r2SCAN on HSE06 geometries run on β-trisilicon tetranitride, P_Si–C_Si center, charge 0, spin 1/2, about C1 symmetry, nucleus: Si with 4 N at 1.75 to 1.78 Å, 2.99 Å from the atom with the most spin finished: net spin on the atom (in its Voronoi cell) = 0.025 electrons
r2SCAN + a Boltzmann size-effect model run on LuGe2 (space group Cmcm), (001) top surface, current along [100], single crystal with fully diffuse surfaces (remark: not checked against measurements; its bulk resistivity comes from a calculation that missed its lab check) finished: thin-film resistivity at 295 K (5 nm thick) = 40.3 μΩ cm, thin-film resistivity at 295 K (10 nm thick) = 30.8 μΩ cm, thin-film resistivity at 295 K (20 nm thick) = 26.1 μΩ cm
ωB97M-V//ωB97X-D3(BJ) run on gaseous Si(O)HMe, name: hydrido(methyl)oxosilicon finished: Si 3p share of the extra electron's orbital in the relaxed anion = 45 %, O 2p share of the extra electron's orbital in the relaxed anion = 20 %, Si 3s share of the extra electron's orbital in the relaxed anion = 13 %, H 1s share of the extra electron's orbital in the relaxed anion = 8 %, share of the extra electron's orbital in the relaxed anion that lies outside the free atoms' occupied shells = 10 %, root-mean-square radius of the extra electron's orbital in the relaxed anion = 1.9 Å
B3LYP-D4/C-PCM run on the aqueous cleavage of the Si-O bond of Si(OH)3-OB(OH)2 (a cluster model of borosilicate glass) by HF2⁻, 3 further explicit waters, etchant at 1 mol/L, associative path (remark: this method missed its lab check) finished: Gibbs energy rise at 25 °C (between the two points that set ωB97M-V's barrier) = 43.1 kJ/mol
HSE06 on r2SCAN geometries run on amorphous InGaZnO4 of low density (5.24 g/cm³), O atom (bonded to 2 In and 1 Zn at 1.94 to 2.23 Å), defect-free, quenched sample 4 (remark: such values missed their lab check; a learned potential made the glass) finished: quadrupole coupling C_Q of ¹⁷O = 4.71 MHz
LAK on r2SCAN geometries run on amorphous multicomponent oxide with In, Ga and Zn cations in a mole ratio of 2:2:1, O atom (bonded to 1 In, 1 Ga and 1 Zn at 1.83 to 2.13 Å), defect-free, melt-quenched sample 8 (remark: such values missed their lab check; a learned potential made the glass) finished: quadrupole coupling C_Q of ¹⁷O = 5.52 MHz
RPBE//rev-vdW-DF2 run on CCCCC* dissociation to CCCC* + C* over the Si-terminated C54-TiSi2(111) slab (remark: not checked against measurements; the surface itself rearranges) finished: reaction energy (each species adsorbed separately) = 0.49 eV
B3LYP-D4/C-PCM with no outer waters run on [Ni(C4H5NO4)(H2O)3] dissolved in water, octahedral, triplet, ligand bound by 1 amine N and 2 carboxyl O; ligand, in any protonation state: L-aspartate finished: shortest bond length from Ni to the ligand's carboxyl O = 2.041 Å, longest bond length from Ni to the ligand's carboxyl O = 2.060 Å, bond length from Ni to the ligand's amine N = 2.063 Å, bond length from Ni to water = 2.127 Å
ωB97M-V/SMD//B3LYP-D4 run on second intermediate in the aqueous oxidation of the Si-Si bond of SiF-Si at a corner of a ten-atom cage cut from silicon and capped with H, as on a (111) face (a cluster model of silicon) by HO2⁻, 3 further explicit waters, etchant at 1 mol/L, multistep oxidation; at this point: with the bond broken and a new group on the center finished: Si-Si Wiberg bond order (bond to the leaving group) = 0.03, intrinsic atomic orbital charge on the central Si = 1.11 e, intrinsic atomic orbital charge on the leaving Si = -0.27 e, Si-O Wiberg bond order (new bond) = 0.78
hybrid DFT (HSE06) run on near-interface Ge dangling bond with three Ge back-bonds at GeO2/Ge(001) in model 2, 0.2 Å into the Ge from interface 2, total charge 0, reaction: Ge• + H2 → Ge-H + H (remark: one path at one site in one model; the released atom ends up bonded, not free; not checked against measurements) finished: forward barrier = 1.44 eV, reverse barrier = 1.30 eV, reaction energy (final less initial state) = 0.14 eV
r2SCAN+rVV10 run on layered hexagonal (held flat) GaN with Ca on 16.7% of the cation sites and Ge on 16.7% of the cation sites, stress-free, one quasi-random Ga32Ca8Ge8N48 cell finished: effective coordination number of Ga = 3.8, mean bond length of Ga = 1.976 Å, effective coordination number of Ca = 4.7, mean bond length of Ca = 2.270 Å, effective coordination number of Ge = 4.0, mean bond length of Ge = 1.923 Å
ωB97X-D3(BJ) run on gas-phase oxidative addition MoCp(CO)(NO) + H2 → MoH2Cp(CO)(NO) finished: H-H distance (reacting bond in the second reactant) = 0.76 Å, H-H Mayer bond order (reacting bond in the second reactant) = 1.00
RPBE//rev-vdW-DF2 run on *CH3C(O)2CHC(CH)O + *O → *CH3C(O)2CHC(C)O + *OH on Mo(110) finished: activation barrier from the separately adsorbed reactants = 1.48 eV
HSE06+rVV10 on r2SCAN+rVV10 geometries run on one Au atom on a free-standing 1H-MoSe2 monolayer with an Se tetravacancy, two adjacent sites vacant in both the top and bottom faces (remark: not checked against measurements) finished: barrier to pass through the sheet from where it lands = 2.31 eV
r2SCAN+rVV10 run on bare W(110), reaction SiH2(NEt2)2 → SiH(NEt2)2* + H* (SiH2(NEt2)2 = bis(diethylamino)silane) at a full inhibitor layer of (dimethylamino)trimethylsilane (bound by SiMe3(NMe2) → SiC5H14N* + ½ H2; 2.0 per nm²), 1.48 nm² cell (remark: not checked against measurements; the inhibitors move aside, over an unknown barrier) finished: reaction energy (from the separated reactants to the adsorbed products) = -1.70 eV
PBEsol ΔSCF on r2SCAN+rVV10 geometries run on hydroxylated (001) surface of anatase TiO2 with 4.7 terminal OH groups per nm², C atom (in C6H18N3Ti; bonded to 3 H and N; one of 6 alike) of the adsorbed product of the step O-H* + Ti(NMe2)4 → O-Ti(NMe2)3* + HNMe2, adsorbate coverage of 0.78 per nm² (remark: its lab check passed, but had no case like this; the real surface's full reconstruction is left out; the product may have lower forms) finished: core-level C 1s binding energy (from the vacuum level of the adsorbate-free surface, calibrated to one measured line) = 290.60 eV